{"compound": "reaction AlCl3* → AlCl2* + Cl* on Al-terminated RuAl(100) precovered with 1.9 chd per nm²", "system": "1.61 nm² cell, chd: 1,3-cyclohexadiene", "method": "rev-vdW-DF2", "remark": "this method missed its lab check on clean surfaces' barriers; the saddle has no imaginary mode on a rigid slab; the clean surface's cell may differ in width; the clean surface's value is doubtful", "energy of the transition state less that on the clean surface, both relative to the gas [eV]": -0.11}